We ran r2SCAN+D3(BJ) on Ge at the Te position (Ge_{Te}) in tetradymite-type Sb2SeTe2 (on 1 of 14 sublattice sites) and found that its cell length a is 4.174 Å, its unit-cell edge length c is 30.26 Å, its average of the 3 shortest interatomic distances from the doping site is 2.740 Å and its ΔV_atom/V_atom is -2.129 %.

When Fe at the Nb position (Fe_{Nb}) in niobium(II) oxide (Pm-3m) (on 1 of 12 sublattice sites) is calculated with r2SCAN, the cell length a is 4.201 Å, the average of the 4 shortest interatomic distances from the doping site is 2.105 Å and the ΔV_atom/V_atom is -1.159 %.

We ran r2SCAN on BaIrGa6 (P4/mmm) and found that its cell length a is 4.406 Å and its unit-cell edge length c is 8.255 Å.

We ran r2SCAN on Fe2PtPdNi4 (P4/mmm) and found that its cell length a is 3.662 Å and its unit-cell edge length c is 7.266 Å.

When Zn at the Mg position (Zn_{Mg}) in MgYIn (P-62m) (16.7% Zn doping) is calculated with r2SCAN, the cell length a is 7.443 Å, the unit-cell edge length c is 4.655 Å, the average of the 12 shortest interatomic distances from the doping site is 3.237 Å and the ΔV_atom/V_atom is -1.956 %.

We ran r2SCAN on Cd at the Ca position (Cd_{Ca}) (4-fold site) in Ca5Sn3H (Fmmm) (on 1 of 20 sublattice sites) and found that its cell length a is 11.33 Å, its b-axis length is 11.33 Å, its unit-cell edge length c is 15.29 Å, its average of the 4 shortest interatomic distances from the doping site is 3.030 Å and its ΔV_atom/V_atom is -1.447 %.

When Ca3Ag2Al9 (C2/m) is calculated with r2SCAN, the cell length a is 13.56 Å, the b-axis length is 9.870 Å and the unit-cell edge length c is 4.431 Å.

When Zr2AlN (R-3m) is calculated with r2SCAN, the cell length a is 3.237 Å, the unit-cell edge length c is 21.71 Å, the ρ_calc is 5.651 g cm⁻³, the mean nearest-neighbor separation is 2.448 Å and the minimum atomic pair distance r_min is 2.267 Å.

When H at the F position (H_{F}) in scandium trifluoride (Pm-3m) (on 1 of 24 sublattice sites) is calculated with HSE06, the cell length a is 4.029 Å, the average of the 2 shortest interatomic distances from the doping site is 1.987 Å and the ΔV_atom/V_atom is -0.347 %.

We ran r2SCAN on La8P3NTe4 (R-3m) and found that its cell length a is 8.577 Å and its unit-cell edge length c is 22.27 Å.

We ran r2SCAN on N at the O position (N_{O}) (site 1 of 3) in LiBa5Nb4O15 (R-3m) (on 1 of 15 sublattice sites) and found that its cell length a is 5.816 Å, its unit-cell edge length c is 35.77 Å, its average of the 2 shortest interatomic distances from the doping site is 1.969 Å and its ΔV_atom/V_atom is 0.499 %.

We ran r2SCAN on Hf4InAlN2 (Amm2) and found that its cell length a is 14.49 Å, its b-axis length is 3.203 Å, its unit-cell edge length c is 5.546 Å, its ρ_calc is 11.40 g cm⁻³, its mean nearest-neighbor separation is 2.425 Å and its mean separation ⟨d⟩ between indium and its 12 closest neighbors is 3.139 Å.